First-principles data

crystal & system & theory & remark & shortest Sn–Ni interatomic distance [Å] & shortest Sn–Al interatomic distance [Å] & Sn solute Bader net charge [e] & GB expansion along the plane normal, referenced to the clean GB [Å] \\
\hline
substitutional Sn on the Ni site of the Σ9(221)[11̄0] symmetric tilt grain boundary in CsCl-type NiAl & 4.06 solutes per nm² of boundary & r²SCAN & a lower structure may exist & 2.53 & 2.64 & -0.78 & 0.62 \\